First-principles data

Task: estimate the r²SCAN result for Ta₂P₄O₁₅ (#4).
Answer: electronic permittivity by r2SCAN 2.75

Task: estimate the r²SCAN result for the (10-12) surface of Ti5Sn4 (P63/mcm).
Answer: work function 3.94 eV